crystal & symmetry & method & result \\
\hline
Cu1 La6 Zn5 & Immm, no. 71 & r²SCAN & nearest neighbours (La–Cu) 3.18 Å; nearest neighbours (La–Zn) 3.19 Å \\
Nb1 Si1 Ti1 & P-62m, no. 189 & r²SCAN & permittivity at 633 nm (ε1) -4.4; permittivity at 633 nm (ε2) 32 \\
F19 O5 V6 & P1, no. 1 & r2SCAN+U+rVV10 & energy of formation -2.72 eV/atom \\
KTlSiTe2S & C2/m & r2SCAN+rVV10 & theoretical least direct gap 1.84 eV; theoretical band gap with spin-orbit coupling 1.64 eV \\
Cu2 Se2 Si1 Te2 Zn1 & Fmm2, no. 42 & r²SCAN & distance to the next valence band 0.14 eV \\
As5 S1 Y6 & C2/m, no. 12 & r²SCAN & nearest neighbours (Y–As) 2.88 Å; nearest neighbours (Y–S) 2.89 Å \\
Ag1 Bi4 Pd15 & P4/mmm, no. 123 & r²SCAN & states at Fermi level with spin-orbit coupling 0.35 per eV per atom \\
Br3 Ge1 Rb1 & R3m, no. 160 & r2SCAN+rVV10 & electron density of states mass 0.30 m_e; effective density of conduction states at 300 K 4.1e+18 per cm³; distance to the next conduction band 0.05 eV; hole mass 0.11 m_e; hole density of states mass 0.10 m_e; effective density of valence states at 300 K 8.2e+17 per cm³ \\
Ge4 Hf2 Mn3 & Fmmm, no. 69 & r²SCAN & energy of formation -0.35 eV/atom \\
Ag1 Cl4 Cs1 Tl2 & Cmcm, no. 63 & r2SCAN+rVV10 & field gradient Vzz (Ag) 1.24 ×10²¹ V/m²; field gradient's asymmetry (Ag) 0.68 \\
Cs3AuO & P63/mmc & r2SCAN+rVV10 & energy of formation -0.87 eV/atom \\
BaCuScTe3 & Cmcm & r2SCAN+rVV10 & electron density of states mass 0.68 m_e; effective density of conduction states at 300 K 1.4e+19 per cm³; distance to the next conduction band 0.25 eV; hole mass 0.37 m_e; hole density of states mass 0.43 m_e; effective density of valence states at 300 K 7e+18 per cm³ \\
Bi2 Mn1 Se4 & C2/m, no. 12 & r2SCAN+rVV10 & band centre from the valence band top (filled shells, Se 4p) -2.49 eV \\
F7 Mn2 Rb2 Tl1 & I4/mmm, no. 139 & r2SCAN+U & sizes of spin moments (with spin-orbit coupling, Mn) 4.24 μB \\
Au1 Ge3 La2 Ni4 & P-4m2, no. 115 & r²SCAN & interband ε2 (3 eV) 9.3; interband ε2 (5 eV) 7.4 \\
tetragonal Cu$_{2}$S & - & r²SCAN & bulk modulus 103 GPa \\
Ce1 O6 Tl2 U1 & Fm-3m, no. 225 & r²SCAN & electrons per atom (filled shells, Ce 4f) 0.9; band centre from the valence band top (filled shells, Ce 4f) -1.70 eV; electrons per atom (filled shells, U 6d) 1.8; band centre from the valence band top (filled shells, U 6d) -3.78 eV; electrons per atom (filled shells, U 5f) 2.5; band centre from the valence band top (filled shells, U 5f) -2.17 eV \\
Ag1 Hf1 In1 & Cmcm, no. 63 & r²SCAN & volume 19.9 Å³/atom \\
Bi1 Mn2 Y5 & I4/mcm, no. 140 & r²SCAN & mean Bader basin volume (Y) 21.3 Å³; mean Bader basin volume (Mn) 33.1 Å³; mean Bader basin volume (Bi) 44.5 Å³ \\
Au6 Pt1 Sc2 & C2/m, no. 12 & r²SCAN & mean interband ε2 from 800 to 2500 nm 30 \\
Co2 Mg3 Y4 & P2/m, no. 10 & r²SCAN & net moment 0.00 μB/atom \\
HfPd6Pt & P4/mmm & r²SCAN & electrons per atom (filled shells, Hf 5d) 2.6; band centre from the Fermi level (filled shells, Hf 5d) -3.20 eV; electrons per atom (filled shells, Pd 4d) 9.3; band centre from the Fermi level (filled shells, Pd 4d) -2.78 eV; electrons per atom (filled shells, Pt 5d) 9.0; band centre from the Fermi level (filled shells, Pt 5d) -2.54 eV \\
Cu3 Rh2 Sc4 & C2/m, no. 12 & r²SCAN & absorption of a small sphere in water (400 to 700 nm) 19 μm²/μm³; absorption of a small sphere in water (700 to 1350 nm) 5.9 μm²/μm³ \\
Sr4NiSb3O12 & Im-3m & r2SCAN+U & site moments (Ni) 1.68 μB \\
Al2 N2 Ta1 Ti3 & P3m1, no. 156 & r²SCAN & elastic constant (C11) 340 GPa; elastic constant (C12) 106 GPa; elastic constant (C13) 103 GPa; elastic constant (C33) 333 GPa; elastic constant (C44) 143 GPa; elastic constant (C14) -5.5 GPa \\
Hf1 Nb1 O4 & Cmmm, no. 65 & r²SCAN & cohesive energy with spin-orbit coupling 7.15 eV/atom \\
Cu2Mn3O8 & C2/m & r2SCAN+U & bulk modulus 159 GPa \\
Na2TlAsBr6 & R3 & r2SCAN+rVV10 & mean Bader basin volume (Na) 9.6 Å³; mean Bader basin volume (Tl) 32.1 Å³; mean Bader basin volume (As) 16.1 Å³; mean Bader basin volume (Br) 39.6 Å³ \\
Ba1 F5 Pu1 & P4/mmm, no. 123 & r²SCAN & electron density of states mass 17 m_e; effective density of conduction states at 300 K 1.8e+21 per cm³; distance to the next conduction band of its spin 0.44 eV; hole density of states mass 48 m_e; effective density of valence states at 300 K 8.2e+21 per cm³; distance to the next valence band of its spin 0.00 eV \\
Au1 La1 Sn1 Sr1 & F-43m, no. 216 & r²SCAN & interband ε2 (3 eV) 6.6; interband ε2 (5 eV) 6.1 \\
CaRh2Zn4 & P42/mnm & r²SCAN & states at the Fermi level 0.38 per eV per atom \\
H8 Mn1 Rb3 & P6$_{3}$mc, no. 186 & r2SCAN shifted to the HSE06 gap & onset of direct absorption at 1 per μm 3.86 eV; theoretical onset above band gap 0.37 eV; onset of direct absorption at 10 per μm 4.93 eV; direct absorption at 589 nm 0.00 per μm; efficiency of an ideal solar cell 0.5 μm thick by direct absorption 0.3 % \\